DFT results

With DFT (PBEsol), we obtain for a (100) slab of O4 Si1 Ti1 (C2/m) (8.9 Å thick film) an IP of 5.8 eV.
Calculations on the (110) surface of Cs2SiF6 (Fm-3m) (12.5 Å film) with HSE06@PBE yield an IP of 9.7 eV.
Calculations on a (101) slab of tetragonal PtS (12.1 Å thick film) with DFT (PBE) yield an IP of 5.3 eV.
With DFT (PBE), we obtain for a (001) slab of As1 Mg1 Na1 (P4/nmm) (21.6 Å thick film) an IP of 3.0 eV.
Calculations on the (010) surface of ScAlN2 (Pna21) (10.3 Å film) with DFT (r2SCAN) yield an IP of 4.7 eV.
With DFT-LDA, we obtain for the (11-20) surface of GaAlPSb (R3m) (6.3 Å film) an IP of 5.1 eV.
With DFT (PBE), we obtain for the (010) surface of CuGaSSe (Cc) (15.4 Å film) an IP of 5.1 eV.
Calculations on a (11-20) slab of B1 C1 Li1 (P63/mmc) (8.2 Å thick film) with DFT (r2SCAN) yield an IP of 4.7 eV.
Calculations on a (11-20) slab of ordered AlP0.75As0.25 (R3m) (5.9 Å thick film) with DFT (PBE) yield an IP of 5.5 eV.
Calculations on a (100) slab of θ-Al2O3 (C2/m) (17.4 Å thick film) with DFT-LDA yield an IP of 7.2 eV.
With DFT-LDA, we obtain for a 2D form of ordered InSe0.5S0.5 (R3m) (layer number N = 1) (remark: doubtful) an IP of 6.5 eV.
With DFT (PBEsol), we obtain for the (111) surface of vacancy-ordered double perovskite Rb2SnBr6 (Fm-3m) (18.4 Å film) an IP of 6.3 eV.